Calculated properties

| formula | symmetry | case | theory | remark | result |
|---|---|---|---|---|---|
| BaSrCa2Ti4O12 | I4/mmm | - | DFT-PBEsol | doubtful: it includes the strain energy of another functional's geometry | energy of formation -3.21 eV/atom |
| PbMgSeTe | R3m | (11-20) surface, 8.5 Å film | DFT (LDA) | doubtful: it includes the strain energy of another functional's geometry | surface energy 0.49 J/m2 |
| (010) Ta2NbN3 surface | Ima2 | 4.5 Å film | DFT-PBE | doubtful: it includes the strain energy of another functional's geometry | surface energy 3.29 J/m2 |
| (010) Hg3ZnSe2Te2 surface | Cm | 8.7 Å film | DFT-PBEsol | - | surface energy 0.18 J/m2 |
| (100) LiFeP surface | P4/nmm | 5.5 Å film | r2SCAN+rVV10 | doubtful: it includes the strain energy of another functional's geometry | surface energy 1.93 J/m2 |
| CuPt-ordered GaAlAs2 | R3m | - | DFT-r2SCAN | - | calculated widest gap near the Fermi level 1.280 eV; calculated gap between filled and empty levels 1.280 eV |
| SnSiGe2 | R3m | - | PET-MAD-S 1.6 (machine-learned potential) | - | volume 25.0 Å³/atom |
| Tl3AsSe2S | Cm | - | DFT-PBEsol | - | volume 26.9 Å³/atom |